Simulation summary

Re2Al in #139, rhenium vacancy defect by DFT-PBEsol (remark: the same calculation in r2SCAN missed its lab check on diffusion in compounds) => effective energy of formation of the defect at 300 °C, stoichiometric crystal 2.74 eV
vacancy left by removing one Zr atom from the Si/Zr-terminated (001) surface of CrB-type ZrSi, ideal cut by DFT-r2SCAN (remark: not checked against measurements; uses lower magnetic states in which it wasn't relaxed; this ideal face wouldn't be stable in equilibrium) => effective formation energy with chemical potentials set by the stoichiometric bulk crystal at 300 °C 0.64 eV